Calculated properties

[DFT (PBEsol)] NbPd4 (I4/m): lowest optical phonon frequency at Γ (imaginary shown as negative) = 137.5 cm⁻¹
[DD-r²SCANH] ZrTiGe2O8 (No. 71): calculated VBM–CBM gap = 3.85 eV
[DFT (PBEsol)] Cu (Fm-3m), +1% uniaxial strain along [110]: electron-phonon resistivity at 300 K = 1.7 μΩ·cm [experimental value: unstrained Cu (fcc, Fm-3m): resistivity 1.7 μΩ cm (293 K)]
[AM05] Co8Al3C (No. 89), on the lattice of W8Al3C: magnetic moment = 0.91 μ_B/atom
[DFT (r2SCAN)] hexagonal VSi2 (remark: without LO-TO splitting): highest phonon wavenumber at q = 0 (without LO–TO splitting) = 429 cm⁻¹
[DFT (r2SCAN)] MgCd3S2Se2 (Fmm2): unit-cell edge length a = 8.412 Å, b lattice parameter = 8.431 Å, lattice constant c = 11.89 Å, ρ_calc = 4.596 g cm⁻³, nearest-neighbor distance averaged over all atoms = 2.524 Å, mean bond length at the Se site for 4-fold coordination = 2.621 Å
[LAK] NbZr2TiN2 (No. 38), on the lattice of HfZr2TiN2: DOS within ~0.2 eV of EF = 0.424 states/eV per atom
[EAM (force field)] MgAg2Cu (No. 139), -2.4% biaxial strain in the (110) plane (remark: without LO-TO splitting): highest phonon wavenumber at q = 0 (without LO–TO splitting) = 333 cm⁻¹
[BLYP] LaYGa2Si2 (No. 164): DOS within ~0.2 eV of EF = 0.236 states/eV per atom
[DFT-LDA] Co2NiAl (No. 123), -3% uniaxial strain along [110]: DOS within ~0.2 eV of EF = 1.190 states/eV per atom, average band velocity magnitude at EF = 1.997 10⁵ m/s, spin polarization near the Fermi level = -59.50 %, highest spin moment of any atom = 1.183 μB, energy relative to the unstrained structure = 8.509 meV per atom, longitudinal stress in uniaxial tension (+) or compression (−) = -9.495 GPa
[hybrid DFT (HSE06)] BaFe2Si2N (I4/mmm): calculated VBM–CBM gap = 0.00 eV
[DFT (PBEsol)] InAl2P2As (I-4m2): ε(0) = 11.9
[rVV10] Hf2SnSe4Te2 (No. 156): E_f = -0.80 eV/atom
[DFT-LDA] LaRhTe (No. 216): me* = 0.33 m_e
[HISS+SOC] BaHOCl (P63mc): calculated VBM–CBM gap = 6.94 eV
[DFT-LDA] SrCu2Si2 (Fmmm): DOS within ~0.4 eV of EF = 0.336 states/eV per atom